Relaxed structures from a DFT study of F on C's site at the Si core of the basal 90° Shockley partial in SiC (P63mc)

They can include metastable forms and reference structures, such as a clean host or a free molecule. Learned potentials proposed many of the starting structures, and made any amorphous part.

The defect in the dipole's cell (C447FSi448, charge -1), relaxed in r2SCAN:
896
Lattice="19.5304 -20.1947 -1.4829 17.7455 20.1947 1.5496 0 0 12.3107" pbc="T T T"
C 7.014 -2.976 -0.083
Si 5.335 -2.252 -0.099
C 19.1 -17.971 -0.016
Si 20.897 -17.348 -0.022
C 20.981 -15.454 -0.002
C 15.686 -15.425 0.006
Si 17.458 -14.804 0.006
Si 22.773 -14.832 0.001
C 17.499 -12.909 0.021
C 22.814 -12.927 0.025
Si 15.735 -12.276 0.023
Si 21.039 -12.292 0.024
Si 26.389 -12.324 0.046
C 10.43 -10.407 0.029
C 15.737 -10.395 0.036
C 21.051 -10.398 0.039
Si 13.964 -9.778 0.038
Si 19.272 -9.763 0.041
Si 24.62 -9.761 0.047
C 8.65 -7.944 0.006
Si 10.423 -7.353 0.039
C 31.817 -5.326 0.041
Si 6.937 -4.849 -0.032
C 33.735 -2.814 0.016
C 28.223 -2.713 0.047
Si 31.961 -2.152 0.014
C 26.401 -10.409 0.051
C 13.944 -7.898 0.052
C 19.252 -7.866 0.055
C 24.617 -7.848 0.057
C 29.978 -7.841 0.056
Si 15.7 -7.258 0.058
Si 21.024 -7.235 0.058
Si 26.405 -7.206 0.061
C 10.416 -5.504 0.061
C 15.65 -5.373 0.078
C 20.973 -5.343 0.071
C 26.393 -5.287 0.076
Si 12.143 -4.817 0.081
Si 17.398 -4.726 0.077
Si 22.746 -4.702 0.075
Si 28.229 -4.649 0.055
C 12.088 -2.932 0.125
C 17.284 -2.833 0.094
C 22.632 -2.806 0.088
Si 26.331 -2.477 0.145
Si 15.488 -2.218 0.11
Si 20.805 -2.182 0.087
C 15.26 -0.333 0.136
C 20.582 -0.298 0.093
Si 18.778 0.326 0.101
Si 10.324 -2.406 0.154
Si 13.433 0.278 0.188
C 9.9 -0.574 0.45
F 26.073 -0.924 0.498
C 8.312 -0.558 1.101
Si 7.893 -2.39 1.442
C 2.931 -0.317 1.424
Si 4.759 0.292 1.373
C 4.938 2.182 1.436
Si 6.777 2.765 1.44
Si 18.241 -17.334 1.527
C 23.656 -15.475 1.536
C 18.327 -15.442 1.542
Si 14.837 -14.769 1.549
Si 20.107 -14.815 1.542
Si 7.769 -7.345 1.539
C 7.782 -5.489 1.522
C 4.439 -2.872 1.452
Si 2.714 -2.212 1.46
Si 34.67 -2.186 1.549
C 34.881 -0.293 1.523
C 29.649 -0.208 1.468
Si 36.68 0.332 1.523
Si 31.408 0.373 1.508
C 31.581 2.271 1.537
Si 33.35 2.877 1.54
C 6.82 4.672 1.496
Si 10.433 10.427 1.546
C 15.801 12.309 1.536
C 21.1 12.291 1.536
Si 17.585 12.934 1.532
Si 22.872 12.893 1.536
Si 12.245 12.968 1.536
C 17.646 14.826 1.515
C 22.91 14.769 1.514
Si 14.101 15.484 1.518
Si 19.436 15.455 1.507
C 19.556 17.351 1.479
Si 17.81 17.996 1.485
C 25.488 -12.953 1.578
C 14.861 -12.886 1.562
C 20.151 -12.916 1.56
Si 13.092 -12.269 1.564
Si 18.382 -12.285 1.563
Si 23.711 -12.303 1.569
C 13.09 -10.401 1.574
C 18.389 -10.395 1.577
C 23.725 -10.399 1.583
Si 11.315 -9.802 1.571
Si 16.614 -9.765 1.579
Si 21.939 -9.765 1.582
Si 27.294 -9.763 1.595
C 11.305 -7.94 1.578
C 16.591 -7.874 1.594
C 21.923 -7.866 1.595
C 27.302 -7.84 1.602
Si 13.057 -7.296 1.593
Si 18.355 -7.243 1.597
Si 23.7 -7.237 1.599
Si 29.089 -7.196 1.602
C 13.023 -5.422 1.616
C 18.301 -5.355 1.612
C 23.655 -5.353 1.611
C 29.112 -5.276 1.602
Si 9.546 -4.915 1.601
Si 14.757 -4.751 1.621
Si 20.061 -4.712 1.612
Si 30.938 -4.673 1.585
C 14.657 -2.858 1.648
C 19.943 -2.82 1.623
C 31.014 -2.778 1.568
Si 18.135 -2.2 1.631
Si 23.537 -2.155 1.603
Si 29.232 -2.057 1.569
C 17.927 -0.315 1.641
C 23.348 -0.248 1.553
Si 21.485 0.348 1.598
C 10.512 2.083 1.645
C 15.941 2.203 1.635
C 21.251 2.239 1.611
C 26.408 2.412 1.633
Si 12.306 2.767 1.64
Si 17.705 2.839 1.619
Si 22.973 2.92 1.615
Si 28.163 3.039 1.56
C 12.238 4.669 1.599
C 17.615 4.729 1.596
C 22.913 4.798 1.602
C 28.172 4.888 1.568
Si 8.627 5.282 1.56
Si 14.022 5.329 1.595
Si 19.38 5.371 1.591
Si 24.662 5.455 1.597
Si 29.945 5.454 1.564
C 8.637 7.212 1.555
C 13.993 7.237 1.574
C 19.339 7.265 1.575
C 24.64 7.323 1.581
C 29.954 7.327 1.573
Si 12.206 7.859 1.568
Si 17.559 7.882 1.572
Si 22.867 7.908 1.576
Si 28.179 7.928 1.574
C 12.209 9.77 1.552
C 17.551 9.774 1.556
C 22.855 9.779 1.561
Si 15.777 10.407 1.552
Si 21.088 10.405 1.554
Si 26.399 10.388 1.567
Si 25.437 -4.739 1.656
C 9.561 -3.085 1.664
C 25.36 -2.889 1.684
Si 12.873 -2.26 1.673
Si 16.114 0.31 1.664
C 12.581 -0.377 1.754
Si 10.709 0.185 1.888
Si 26.896 0.639 1.983
Si 7.493 0.206 2.75
C 5.62 -0.359 2.882
Si 6.937 -4.849 3.046
C 7.014 -2.976 2.994
Si 5.335 -2.252 2.979
Si 2.071 0.321 2.973
Si 28.923 0.574 3.022
C 7.686 2.103 2.969
C 2.239 2.212 2.994
Si 4.053 2.823 2.984
Si 5.929 5.327 3.036
Si 22.071 15.426 3.045
C 16.898 17.363 3.03
C 19.102 -17.97 3.064
Si 20.898 -17.347 3.057
C 20.982 -15.453 3.077
C 15.693 -15.421 3.085
Si 17.462 -14.802 3.085
Si 22.774 -14.831 3.08
C 17.501 -12.907 3.1
C 22.814 -12.927 3.103
Si 15.737 -12.274 3.103
Si 21.04 -12.291 3.103
Si 26.389 -12.323 3.125
C 10.43 -10.407 3.107
C 15.738 -10.393 3.116
C 21.052 -10.397 3.119
C 26.401 -10.409 3.131
Si 13.964 -9.777 3.116
Si 19.273 -9.761 3.12
Si 24.62 -9.76 3.127
C 8.651 -7.943 3.084
C 13.944 -7.897 3.13
C 19.253 -7.864 3.134
C 24.618 -7.847 3.137
C 29.98 -7.843 3.14
Si 10.424 -7.353 3.116
Si 15.7 -7.258 3.136
Si 21.026 -7.232 3.136
C 10.416 -5.504 3.139
C 20.975 -5.338 3.148
C 31.822 -5.329 3.124
Si 22.747 -4.691 3.147
Si 28.192 -4.592 3.132
C 22.645 -2.787 3.146
C 33.747 -2.817 3.096
C 28.187 -2.618 3.116
Si 31.98 -2.15 3.094
C 20.62 -0.297 3.146
C 32.264 -0.267 3.05
Si 34.044 0.346 3.066
C 34.206 2.239 3.078
C 23.86 2.272 3.146
C 29.043 2.443 3.085
Si 9.546 2.689 3.137
Si 20.361 2.854 3.149
Si 30.784 2.963 3.082
C 9.529 4.622 3.117
C 14.936 4.709 3.138
C 20.275 4.744 3.132
C 30.824 4.836 3.099
C 25.539 4.854 3.138
Si 11.322 5.292 3.129
Si 16.711 5.354 3.131
Si 22.027 5.4 3.134
Si 27.296 5.479 3.111
C 11.312 7.214 3.109
C 16.671 7.253 3.113
C 21.991 7.285 3.118
C 27.292 7.341 3.112
Si 9.532 7.857 3.095
Si 14.886 7.871 3.11
Si 20.218 7.892 3.112
Si 25.518 7.925 3.117
C 9.54 9.777 3.086
C 14.884 9.77 3.094
C 20.206 9.776 3.096
C 25.511 9.786 3.108
Si 13.107 10.412 3.09
Si 18.438 10.408 3.091
Si 23.738 10.395 3.098
C 13.129 12.322 3.077
C 18.458 12.303 3.074
C 23.741 12.268 3.08
Si 14.921 12.943 3.073
Si 20.234 12.923 3.071
C 14.979 14.838 3.058
C 20.29 14.812 3.05
Si 16.779 15.466 3.051
Si 26.409 -7.207 3.15
C 15.65 -5.374 3.155
C 26.4 -5.302 3.17
Si 12.143 -4.817 3.159
Si 17.398 -4.726 3.155
C 12.088 -2.932 3.203
C 17.284 -2.834 3.17
Si 10.324 -2.406 3.231
Si 15.489 -2.218 3.187
Si 20.817 -2.181 3.154
Si 26.239 -2.1 3.182
C 15.26 -0.334 3.212
Si 18.796 0.326 3.164
Si 24.091 0.375 3.16
C 13.247 2.17 3.19
C 18.609 2.218 3.158
Si 15.022 2.817 3.17
Si 25.557 2.99 3.164
C 25.853 -0.247 3.266
Si 13.433 0.278 3.265
C 9.9 -0.573 3.527
C 8.312 -0.558 4.179
C 4.439 -2.872 4.53
Si 7.893 -2.39 4.52
Si 2.713 -2.212 4.538
C 2.93 -0.317 4.503
C 29.699 -0.197 4.541
Si 4.758 0.292 4.451
C 4.937 2.182 4.514
Si 6.777 2.765 4.518
C 18.007 19.892 4.544
Si 18.242 -17.334 4.608
C 23.656 -15.475 4.615
C 18.328 -15.442 4.621
Si 14.831 -14.776 4.626
Si 20.108 -14.815 4.621
C 14.857 -12.891 4.639
C 20.151 -12.916 4.639
Si 13.09 -12.27 4.641
Si 18.382 -12.284 4.642
Si 23.711 -12.301 4.648
Si 11.315 -9.803 4.648
Si 7.769 -7.345 4.617
C 7.782 -5.489 4.6
C 31.014 -2.768 4.64
Si 34.674 -2.185 4.629
Si 29.228 -2.044 4.629
C 34.889 -0.292 4.61
Si 36.684 0.333 4.605
Si 31.451 0.384 4.589
C 31.598 2.28 4.619
Si 33.363 2.883 4.622
Si 28.169 3.029 4.628
C 6.82 4.672 4.574
C 28.177 4.882 4.641
Si 8.627 5.281 4.638
Si 29.948 5.456 4.639
C 8.637 7.211 4.633
Si 12.206 7.859 4.646
Si 17.558 7.882 4.649
C 12.21 9.77 4.631
C 17.55 9.773 4.633
C 22.856 9.779 4.639
Si 10.433 10.427 4.627
Si 15.777 10.407 4.63
Si 21.089 10.404 4.632
Si 26.399 10.389 4.645
C 15.801 12.309 4.614
C 21.1 12.291 4.614
Si 17.585 12.934 4.61
Si 22.872 12.893 4.614
Si 12.247 12.967 4.617
C 17.646 14.826 4.593
C 22.91 14.77 4.592
Si 14.105 15.482 4.597
Si 19.436 15.455 4.585
C 19.556 17.351 4.557
Si 17.811 17.996 4.564
C 25.488 -12.952 4.656
C 13.09 -10.402 4.652
C 18.39 -10.394 4.656
C 23.725 -10.397 4.662
Si 16.615 -9.764 4.658
Si 21.943 -9.758 4.66
Si 27.295 -9.76 4.675
C 11.305 -7.94 4.656
C 16.592 -7.873 4.673
C 21.931 -7.854 4.672
C 27.304 -7.839 4.684
Si 13.057 -7.296 4.67
Si 18.356 -7.241 4.675
Si 23.71 -7.213 4.675
Si 29.086 -7.181 4.676
C 13.024 -5.422 4.694
C 18.301 -5.353 4.69
C 23.671 -5.314 4.685
C 29.102 -5.248 4.671
Si 9.546 -4.915 4.679
Si 14.758 -4.751 4.699
Si 20.062 -4.71 4.688
Si 25.455 -4.653 4.701
Si 30.933 -4.664 4.66
C 9.561 -3.085 4.742
C 14.657 -2.858 4.725
C 19.948 -2.817 4.694
C 25.366 -2.755 4.724
Si 18.138 -2.199 4.705
Si 23.507 -2.149 4.698
C 17.934 -0.314 4.707
C 23.24 -0.272 4.701
Si 16.117 0.31 4.736
Si 21.441 0.342 4.699
C 10.512 2.083 4.723
C 15.94 2.202 4.71
C 21.248 2.234 4.69
C 26.431 2.392 4.69
Si 12.306 2.767 4.717
Si 17.704 2.838 4.694
Si 22.988 2.881 4.685
C 12.238 4.669 4.676
C 17.613 4.728 4.672
C 22.917 4.772 4.67
Si 14.022 5.329 4.672
Si 19.378 5.369 4.667
Si 24.661 5.444 4.671
C 13.993 7.237 4.652
C 19.337 7.263 4.651
C 24.638 7.316 4.657
C 29.954 7.328 4.65
Si 22.867 7.907 4.653
Si 28.179 7.928 4.652
Si 12.873 -2.26 4.751
C 12.581 -0.377 4.831
Si 26.673 0.53 4.85
Si 10.709 0.185 4.965
Si 7.493 0.206 5.827
C 5.621 -0.359 5.96
Si 28.833 0.546 6
C 7.686 2.103 6.047
C 19.099 -17.971 6.145
Si 20.896 -17.348 6.136
Si 6.937 -4.849 6.124
C 7.014 -2.976 6.072
Si 5.335 -2.252 6.057
C 32.261 -0.264 6.14
Si 2.07 0.321 6.054
C 2.239 2.212 6.074
Si 4.053 2.823 6.062
Si 5.929 5.327 6.114
Si 20.234 12.923 6.149
C 14.981 14.838 6.138
C 20.29 14.812 6.128
Si 22.071 15.426 6.122
Si 16.781 15.466 6.13
C 16.901 17.362 6.109
C 20.981 -15.454 6.156
C 15.686 -15.425 6.163
Si 17.457 -14.804 6.163
Si 22.773 -14.831 6.158
C 17.498 -12.909 6.177
C 22.813 -12.926 6.181
Si 15.734 -12.277 6.181
Si 21.04 -12.29 6.181
Si 26.388 -12.322 6.202
C 10.43 -10.409 6.184
C 15.737 -10.396 6.194
C 21.053 -10.394 6.196
C 26.399 -10.407 6.208
Si 13.964 -9.778 6.194
Si 19.273 -9.761 6.198
Si 24.621 -9.753 6.203
C 8.65 -7.944 6.161
C 13.945 -7.898 6.208
C 19.254 -7.864 6.211
C 24.619 -7.836 6.213
C 29.978 -7.834 6.214
Si 10.424 -7.353 6.194
Si 15.7 -7.257 6.214
Si 21.026 -7.23 6.213
Si 26.405 -7.184 6.219
C 10.416 -5.504 6.216
C 15.65 -5.373 6.233
C 20.974 -5.338 6.225
C 26.391 -5.264 6.232
C 31.819 -5.324 6.2
Si 12.143 -4.817 6.236
Si 17.399 -4.725 6.232
Si 22.745 -4.689 6.227
Si 28.187 -4.574 6.205
C 17.286 -2.832 6.246
C 22.63 -2.797 6.236
C 33.743 -2.815 6.173
C 28.18 -2.603 6.187
Si 20.804 -2.182 6.236
Si 31.974 -2.148 6.172
C 20.576 -0.3 6.233
Si 18.775 0.325 6.245
Si 34.043 0.347 6.151
C 18.603 2.218 6.234
C 34.208 2.24 6.161
C 23.862 2.266 6.227
C 29.007 2.405 6.157
Si 9.546 2.689 6.215
Si 15.021 2.817 6.246
Si 20.355 2.856 6.223
Si 30.763 2.943 6.159
Si 25.569 2.969 6.226
C 9.529 4.622 6.195
C 14.936 4.709 6.215
C 20.271 4.744 6.207
C 25.541 4.84 6.206
C 30.812 4.821 6.174
Si 11.322 5.292 6.207
Si 16.71 5.354 6.208
Si 22.027 5.391 6.203
Si 27.297 5.472 6.184
C 11.312 7.214 6.186
C 16.671 7.253 6.19
C 21.992 7.279 6.19
C 27.292 7.336 6.189
Si 9.532 7.857 6.173
Si 14.886 7.871 6.188
Si 20.218 7.89 6.187
Si 25.518 7.924 6.19
C 9.54 9.776 6.164
C 14.884 9.77 6.172
C 20.206 9.774 6.173
C 25.512 9.785 6.183
Si 13.107 10.412 6.168
Si 18.438 10.407 6.169
Si 23.739 10.396 6.175
C 13.131 12.322 6.157
C 18.458 12.303 6.152
C 23.741 12.269 6.157
Si 14.922 12.943 6.152
C 12.088 -2.932 6.281
Si 10.324 -2.407 6.309
Si 15.49 -2.217 6.263
Si 26.23 -2.064 6.267
C 15.262 -0.333 6.286
Si 13.434 0.278 6.341
Si 24.053 0.37 6.266
C 13.247 2.17 6.267
C 25.84 -0.218 6.368
C 9.9 -0.574 6.605
C 8.312 -0.558 7.256
Si 4.759 0.292 7.529
C 4.439 -2.873 7.608
Si 7.894 -2.39 7.597
Si 2.714 -2.212 7.616
C 2.932 -0.318 7.581
C 29.622 -0.19 7.584
C 4.938 2.182 7.592
Si 6.777 2.765 7.596
C 19.556 17.351 7.635
Si 17.811 17.997 7.643
C 18.006 19.892 7.627
Si 18.232 -17.337 7.686
C 23.656 -15.475 7.692
C 18.322 -15.444 7.699
Si 14.823 -14.782 7.704
Si 20.104 -14.816 7.698
C 25.487 -12.952 7.734
C 14.854 -12.895 7.716
C 20.149 -12.916 7.716
Si 13.089 -12.273 7.719
Si 18.38 -12.286 7.719
Si 23.711 -12.3 7.724
C 13.089 -10.403 7.729
C 18.389 -10.395 7.733
C 23.725 -10.395 7.737
Si 11.315 -9.803 7.725
Si 16.614 -9.765 7.735
Si 21.943 -9.757 7.737
Si 27.294 -9.756 7.749
C 11.305 -7.94 7.733
C 21.931 -7.853 7.75
Si 7.769 -7.345 7.694
Si 13.057 -7.296 7.748
Si 29.084 -7.177 7.75
C 7.782 -5.489 7.677
C 29.097 -5.244 7.745
Si 30.928 -4.661 7.735
C 31.001 -2.764 7.716
Si 34.667 -2.184 7.709
Si 29.21 -2.042 7.701
C 34.875 -0.291 7.698
Si 36.677 0.332 7.688
Si 31.4 0.383 7.657
C 31.579 2.275 7.696
Si 33.35 2.879 7.7
Si 28.156 3.018 7.707
C 6.82 4.672 7.651
C 17.612 4.729 7.75
C 22.913 4.776 7.742
C 28.173 4.873 7.716
Si 8.627 5.282 7.716
Si 19.377 5.371 7.743
Si 24.657 5.449 7.735
Si 29.943 5.449 7.716
C 8.636 7.212 7.711
C 13.993 7.237 7.73
C 19.337 7.264 7.728
C 24.637 7.32 7.727
C 29.952 7.323 7.727
Si 12.206 7.86 7.723
Si 17.558 7.882 7.727
Si 22.866 7.908 7.725
Si 28.178 7.925 7.728
C 12.209 9.772 7.708
C 17.551 9.774 7.711
C 22.855 9.78 7.714
Si 10.432 10.431 7.702
Si 15.777 10.408 7.708
Si 21.088 10.405 7.709
Si 26.399 10.387 7.722
C 15.802 12.309 7.693
C 21.1 12.291 7.691
Si 17.585 12.934 7.688
Si 22.873 12.893 7.692
Si 12.246 12.971 7.693
C 17.647 14.826 7.671
C 22.91 14.769 7.67
Si 14.103 15.484 7.674
Si 19.436 15.455 7.663
C 16.591 -7.874 7.75
C 27.301 -7.831 7.754
Si 18.356 -7.242 7.752
Si 23.71 -7.211 7.753
C 13.024 -5.421 7.771
C 18.301 -5.353 7.768
C 23.67 -5.312 7.765
Si 9.546 -4.915 7.756
Si 14.758 -4.75 7.776
Si 20.061 -4.711 7.767
Si 25.452 -4.644 7.773
C 9.561 -3.085 7.82
C 14.658 -2.857 7.803
C 19.944 -2.818 7.778
C 25.356 -2.746 7.805
Si 12.874 -2.259 7.828
Si 18.134 -2.198 7.785
Si 23.493 -2.147 7.781
C 17.92 -0.313 7.79
C 23.187 -0.274 7.779
Si 16.11 0.31 7.815
Si 21.405 0.344 7.776
C 10.512 2.083 7.801
C 15.937 2.202 7.788
C 21.239 2.237 7.763
C 26.415 2.399 7.773
Si 12.306 2.767 7.795
Si 17.7 2.839 7.771
Si 22.978 2.887 7.758
C 12.238 4.669 7.754
Si 14.022 5.329 7.75
C 12.583 -0.377 7.909
Si 10.71 0.185 8.043
Si 26.61 0.545 7.983
Si 7.494 0.206 8.905
C 5.622 -0.359 9.038
C 7.014 -2.976 9.15
Si 5.335 -2.252 9.134
Si 2.071 0.32 9.13
Si 28.769 0.538 9.086
C 7.686 2.103 9.125
Si 4.053 2.823 9.14
C 19.098 -17.972 9.219
Si 20.895 -17.349 9.211
C 20.981 -15.454 9.232
C 15.678 -15.43 9.241
Si 17.452 -14.807 9.241
Si 22.773 -14.831 9.235
C 8.65 -7.944 9.239
Si 6.937 -4.849 9.202
C 32.195 -0.261 9.225
Si 34.006 0.347 9.233
C 2.239 2.211 9.151
C 34.191 2.237 9.239
C 28.987 2.393 9.235
Si 30.745 2.934 9.239
Si 5.929 5.327 9.192
Si 9.532 7.858 9.25
C 9.539 9.778 9.24
C 14.884 9.77 9.249
Si 13.107 10.413 9.245
Si 18.438 10.408 9.247
C 13.131 12.323 9.233
C 18.458 12.303 9.23
C 23.741 12.267 9.235
Si 14.922 12.944 9.229
Si 20.235 12.923 9.227
C 14.979 14.84 9.215
C 20.291 14.812 9.206
Si 22.072 15.426 9.2
Si 16.779 15.467 9.207
C 16.896 17.364 9.188
C 17.496 -12.911 9.255
C 22.813 -12.927 9.258
Si 15.732 -12.28 9.258
Si 21.039 -12.291 9.257
Si 26.389 -12.322 9.279
C 10.43 -10.408 9.261
C 15.736 -10.398 9.271
C 21.052 -10.395 9.272
C 26.4 -10.407 9.284
Si 13.963 -9.778 9.271
Si 19.273 -9.761 9.274
Si 24.62 -9.756 9.279
C 13.944 -7.898 9.285
C 19.253 -7.864 9.289
C 24.618 -7.841 9.289
C 29.979 -7.84 9.286
Si 10.423 -7.354 9.271
Si 15.7 -7.257 9.291
Si 21.026 -7.231 9.29
Si 26.404 -7.192 9.292
C 10.416 -5.504 9.294
C 15.65 -5.373 9.311
C 20.974 -5.338 9.304
C 26.389 -5.276 9.301
C 31.817 -5.323 9.274
Si 12.143 -4.817 9.314
Si 17.399 -4.725 9.31
Si 22.744 -4.69 9.306
Si 28.182 -4.582 9.281
C 17.285 -2.832 9.326
C 22.634 -2.794 9.325
C 33.731 -2.811 9.251
C 28.165 -2.61 9.267
Si 15.489 -2.217 9.343
Si 20.801 -2.179 9.319
Si 31.956 -2.148 9.251
C 20.559 -0.297 9.317
Si 18.766 0.326 9.327
Si 23.991 0.375 9.324
C 13.247 2.17 9.346
C 18.599 2.219 9.312
C 23.842 2.279 9.302
Si 9.546 2.689 9.293
Si 15.022 2.817 9.325
Si 20.35 2.859 9.3
Si 25.542 3.008 9.289
C 9.529 4.622 9.272
C 14.936 4.709 9.294
C 20.271 4.748 9.284
C 30.804 4.814 9.252
C 25.529 4.867 9.272
Si 11.322 5.292 9.284
Si 16.711 5.354 9.287
Si 22.024 5.404 9.274
Si 27.295 5.471 9.261
C 11.312 7.215 9.264
C 16.672 7.253 9.268
C 21.991 7.287 9.264
C 27.293 7.336 9.265
Si 14.886 7.871 9.266
Si 20.217 7.893 9.264
Si 25.518 7.921 9.267
C 20.206 9.776 9.25
C 25.511 9.783 9.261
Si 23.738 10.394 9.252
C 12.088 -2.932 9.358
Si 10.325 -2.407 9.387
Si 26.219 -2.058 9.352
C 15.26 -0.332 9.368
C 25.746 -0.22 9.447
Si 13.433 0.278 9.42
C 9.901 -0.574 9.682
C 8.313 -0.558 10.334
Si 4.759 0.292 10.606
C 4.439 -2.873 10.685
Si 7.894 -2.39 10.675
Si 2.714 -2.212 10.693
C 2.933 -0.318 10.658
C 29.485 -0.184 10.728
C 4.938 2.182 10.669
Si 6.778 2.765 10.674
C 6.82 4.672 10.729
C 17.646 14.826 10.749
C 22.91 14.769 10.747
Si 19.436 15.455 10.741
C 19.556 17.351 10.713
Si 17.81 17.997 10.72
C 18.008 19.891 10.703
Si 18.235 -17.337 10.76
C 23.656 -15.475 10.769
C 18.324 -15.444 10.774
Si 14.819 -14.787 10.783
Si 20.105 -14.816 10.774
C 25.488 -12.953 10.811
C 14.852 -12.898 10.795
C 20.149 -12.917 10.792
Si 13.089 -12.271 10.796
Si 18.38 -12.286 10.795
Si 23.711 -12.302 10.801
C 13.089 -10.403 10.807
C 18.389 -10.396 10.809
C 23.725 -10.398 10.814
Si 11.314 -9.803 10.803
Si 16.614 -9.765 10.812
Si 21.942 -9.761 10.815
Si 27.294 -9.761 10.825
C 11.305 -7.94 10.811
C 16.591 -7.874 10.827
C 21.928 -7.858 10.827
C 27.301 -7.838 10.829
Si 7.769 -7.345 10.772
Si 13.057 -7.296 10.825
Si 18.355 -7.242 10.83
Si 23.707 -7.224 10.83
Si 29.088 -7.193 10.822
C 7.782 -5.49 10.755
C 13.023 -5.421 10.849
C 18.301 -5.354 10.845
C 23.666 -5.327 10.842
C 29.105 -5.271 10.811
Si 9.546 -4.915 10.834
Si 20.061 -4.711 10.846
Si 25.445 -4.688 10.836
Si 30.928 -4.665 10.811
C 30.989 -2.763 10.794
Si 34.665 -2.185 10.784
Si 29.187 -2.054 10.786
C 34.874 -0.293 10.762
Si 36.676 0.331 10.759
Si 31.324 0.379 10.761
C 21.234 2.242 10.839
C 31.556 2.268 10.779
C 26.387 2.481 10.822
Si 22.959 2.93 10.824
Si 33.334 2.872 10.78
Si 28.141 3.012 10.787
C 12.238 4.669 10.832
C 17.615 4.729 10.829
C 22.907 4.803 10.813
C 28.172 4.874 10.795
Si 8.627 5.282 10.793
Si 14.023 5.329 10.828
Si 19.38 5.371 10.823
Si 29.938 5.447 10.795
Si 24.661 5.451 10.82
C 8.637 7.212 10.788
C 13.993 7.237 10.807
C 19.339 7.265 10.807
C 24.64 7.321 10.81
C 29.953 7.322 10.805
Si 12.206 7.859 10.801
Si 17.559 7.882 10.805
Si 22.867 7.907 10.805
Si 28.179 7.926 10.805
C 12.209 9.771 10.785
C 17.551 9.774 10.789
C 22.855 9.779 10.793
Si 10.433 10.428 10.777
Si 15.777 10.408 10.785
Si 21.088 10.404 10.787
Si 26.399 10.387 10.799
C 15.802 12.309 10.77
C 21.1 12.291 10.769
Si 17.585 12.934 10.766
Si 22.873 12.893 10.769
Si 12.245 12.97 10.769
Si 14.099 15.486 10.751
Si 14.758 -4.75 10.854
C 9.561 -3.085 10.897
C 14.657 -2.858 10.881
C 19.942 -2.818 10.858
C 25.37 -2.782 10.887
Si 12.873 -2.259 10.906
Si 18.134 -2.198 10.866
Si 23.491 -2.139 10.873
C 17.924 -0.313 10.876
C 23.166 -0.267 10.854
Si 16.112 0.31 10.897
Si 21.4 0.346 10.857
C 10.512 2.083 10.879
C 15.939 2.203 10.868
Si 12.306 2.767 10.873
Si 17.702 2.84 10.852
C 12.582 -0.377 10.987
Si 10.709 0.185 11.121
Si 26.318 0.638 11.077
Si 7.494 0.206 11.983
C 5.622 -0.359 12.115
Si 2.071 0.32 12.206
C 7.686 2.103 12.202
C 2.239 2.211 12.227
Si 4.053 2.823 12.217
C 32.223 -0.268 12.277
Si 34.018 0.345 12.295
Si 28.585 0.522 12.308
Si 24.1 0.554 12.259
C 34.197 2.236 12.31
C 28.953 2.379 12.324
Si 30.723 2.919 12.32
C 9.529 4.622 12.35
C 30.796 4.805 12.333
Si 5.929 5.327 12.269
Si 27.3 5.48 12.34
C 11.312 7.214 12.341
C 16.672 7.253 12.346
C 21.993 7.286 12.348
C 27.295 7.342 12.343
Si 9.532 7.857 12.327
Si 14.886 7.871 12.343
Si 20.219 7.892 12.344
Si 25.52 7.924 12.348
C 9.54 9.777 12.317
C 14.884 9.77 12.327
C 20.206 9.776 12.329
C 25.512 9.785 12.34
Si 13.107 10.412 12.322
Si 18.438 10.408 12.324
Si 23.738 10.394 12.33
C 13.129 12.322 12.309
C 18.458 12.303 12.307
C 23.741 12.268 12.313
Si 14.921 12.944 12.306
Si 20.234 12.923 12.304
C 14.978 14.84 12.291
C 20.291 14.811 12.284
Si 22.072 15.426 12.278
Si 16.778 15.467 12.284
C 16.895 17.364 12.264
C 13.248 2.17 12.424
C 18.605 2.219 12.393
C 23.808 2.389 12.372
Si 9.546 2.689 12.37
Si 15.022 2.818 12.404
Si 20.358 2.859 12.381
Si 25.551 3.01 12.386
C 14.937 4.709 12.372
C 20.274 4.747 12.365
C 25.542 4.87 12.372
Si 11.322 5.292 12.362
Si 16.711 5.354 12.365
Si 22.028 5.401 12.362
C 18.007 19.891 13.776
